Simulation summary

Formula & Space group & Theory & Lowest ω$_{opt}$(Γ) (< 0 if imaginary) [cm^-1] \\
\hline
SnGe2SeTe2 & P3m1 & PBEsol & 44.77 \\
Cr1 Si4 W1 & C2/m, No. 12 & PBEsol & 190.8 \\
Nb1 O4 V1 & P$\bar{4}$2$_{1}$m, No. 113 & MACE-MPA-0 (machine-learned potential) & 82.03 \\
ordered Mg$_{0.2}$Zn$_{0.8}$Te & R3m, No. 160 & PBE & 26.40 \\
ordered Mo$_{0.75}$W$_{0.25}$Si$_{2}$ & Immm, No. 71 & PET-MAD-S 1.6 (machine-learned potential) & 180.4 \\
C2 Hf1 Si1 & P3m1, No. 156 & PET-OMAD-S (machine-learned potential) & 144.1 \\
Pd1 Pt1 Si2 & Pmc2$_{1}$, No. 26 & PBE & 46.83 \\
Hf1 N3 Ti1 V1 & P3m1, No. 156 & PET-OMat-S (machine-learned potential) & 121.1 \\
CuZnSn & Fmmm & PET-MAD-S 1.6 (machine-learned potential) & 59.67 \\
ordered ZnS$_{0.2}$Se$_{0.6}$Te$_{0.2}$ & Imm2, No. 44 & Stillinger-Weber (force field) & 56.62 \\
As4 Nb1 V1 & Cm, No. 8 & PBE & 123.5 \\
Cd4 La1 Na1 P4 & P2/m, No. 10 & SevenNet-0 (machine-learned potential) & 50.90 \\
Hf1 Mo1 P2 & Imm2, No. 44 & PET-OMat-S (machine-learned potential) & 133.4 \\
Pd5 Pt1 Si3 & Amm2, No. 38 & PBEsol & 50.85 \\
B2 Co1 Ni3 & Fmm2, No. 42 & MACE-MPA-0 (machine-learned potential) & 125.3 \\
InGaS2 & P63mc & LDA & 20.25 \\
ordered W$_{0.5}$Mo$_{0.5}$Si$_{2}$ & Cmme, No. 67 & PET-MAD-S 1.6 (machine-learned potential) & 132.6 \\
Ba1 Fe4 P4 Zr1 & C2/m, No. 12 & PBE & 55.07 \\
ZnIn2 & I4/mcm & PBE & 46.68 \\
Al2 Ni3 Ti1 & P$\bar{3}$m1, No. 164 & PET-OMat-S (machine-learned potential) & 97.20 \\
C1 N2 Nb2 Ta1 & Imm2, No. 44 & PBE & 98.55 \\
HfTiSi4 & F222 & SevenNet-l3i5 (machine-learned potential) & 129.2 \\
C1 Nb1 V1 & P3m1, No. 156 & LDA & 185.6 \\
Ge1 Sb2 Sn1 Te5 & Cm, No. 8 & PBEsol & -33.59 \\
Ga3PAsSb & P3m1 & PBEsol & 44.15 \\
Mg1 O4 Sn3 & I4mm, No. 107 & MACE-MPA-0+D3(BJ) (machine-learned potential) & 79.33 \\
ordered Mg$_{0.5}$Zn$_{0.5}$Se & P3m1, No. 156 & PET-OMAD-S (machine-learned potential) & 47.34 \\
ordered W$_{0.5}$Mo$_{0.5}$N & P3m1, No. 156 & PBEsol & 92.96 \\
AgCuAl3 & P3m1 & PBEsol & 94.65 \\
TiNb3C2N2 & P-6m2 & PBE & 106.6 \\
Ge1 Mo1 Si1 & I4mm, No. 107 & PBE & 191.8 \\
ordered Sr$_{0.25}$Ca$_{0.75}$O & C2/m, No. 12 & rigid-ion Morse (force field) & 134.9 \\